Simulation summary

- rhombohedral Mn2BiSbO6 in R3, rhombohedral, AFM, alternating (0001) planes: PBE volume 12.6 Å^3/atom
- hexagonal MoMnN2 in P-6m2, hexagonal: PBEsol DOS near E_F (about ±0.4 eV) 0.470 states/eV per atom, maximum local spin moment 2.006 μB